First-principles data

Calculations on the band of the Si-O stretch of OH bonded to Si (mixed with the bend of OH bonded to Si; one mode per cell) at the reacting site after the step O-Hf(OMe)3* → O-HfH(OMe)2* + H2C=O (earlier: Hf(OMe)4 monomer binds at O-H and loses OMe as MeOH) on hydroxylated (101) face of α-cristobalite SiO$_{2}$ with 4.9 OH nm⁻² present as single silanols (1.6 nm² per periodic cell) with r2SCAN+rVV10 (remark: such values missed their lab check in r2SCAN+rVV10; the product may have lower forms) yield a harmonic wavenumber of 927 cm-1.